rev-vdW-DF2 gives the (10-10) surface plane of CSi$_{2}$ (space group P-3m1, trigonal) (thickness t = 11.1 Å) a density of states N(E) averaged over approximately E$_{F}$ ± 0.2 eV of 0.214 states/eV per atom.

DFT-PBEsol predicts that a neutral H interstitial in Mg2MnB6 (space group C2/m) (27-atom cell, from the pure elements) has an E$_{form}$ of 0.78 eV.

DFT-PBEsol predicts that the (10-10) surface plane of AlZr$_{2}$N (space group P6$_{3}$/mmc, hexagonal) (thickness t = 8.5 Å) has a density of states N(E) averaged over approximately E$_{F}$ ± 0.2 eV of 0.708 states/eV per atom.

HSEsol predicts that $\mathrm{N_{O}}$ (2-fold site) in InCu$_{2}$LaO$_{4}$ (space group C2/m, monoclinic) (+2% biaxial strain in the (001) plane (indexed on the ordered cell), 6.25% N doping) has a calculated energy gap between occupied and unoccupied states of 1.450 eV, a M$_{tot}$ per cell of 1 μ_B and a largest local magnetic moment (spin contribution) of 0.439 μ_B.

PBEsol+U gives a neutral Ti vacancy in SrTiO3 (space group P4/mmm) (under +1.5% of biaxial strain in the (001) plane, 30-atom cell) a M$_{tot}$ per cell of 4 μ_B and a largest local magnetic moment (spin contribution) of 0.459 μ_B.

DFT-PBEsol gives the (11-20) surface plane of In$_{3}$PAsSb (space group P3m1, trigonal) (thickness t = 6.5 Å) a nearest-neighbor distance averaged over all atoms of 2.613 Å, a film thickness (nucleus to nucleus) of 5.236 Å and a shortest interatomic distance of 2.514 Å.

DFT-PBE predicts that PdNiZn2 (space group Pmmm) has an atomic volume of 13.3 Å³/atom.

HSE06@PBE predicts that a two-dimensional (2D) nanosheet of BiSbTe$_{3}$ (space group R3m, rhombohedral) (3-layer) (remark: doubtful) has an ionization energy of 4.71 eV.

RPBE gives the (001) surface plane of β-tin Si (thickness t = 7.2 Å) (remark: doubtful) a density of states N(E) averaged over approximately E$_{F}$ ± 0.2 eV of 0.392 states/eV per atom.

PBE+D3(BJ) predicts that neutral $\mathrm{Ti_{Hf}}$ in TiHf$_{2}$Se$_{6}$ (space group P-3m1, trigonal) (36-atom cell, μ$_{i}$ = μ$_{i}$(pure element)) has an E$_{form}$ of 0.72 eV.

PBE+D3(BJ) predicts that neutral $\mathrm{Va_{Se}}$ in In$_{2}$SeS (space group R3m, rhombohedral) (calculated in a cell of 28 atoms) has a mean outward NN displacement Δr around the defect of -0.323 Å and a largest atomic shift in the host crystal of 0.372 Å.

DFT (r2SCAN) gives L12 ScAl3 (space group Pm-3m) a density of states N(E) averaged over approximately E$_{F}$ ± 0.4 eV of 0.300 states/eV per atom.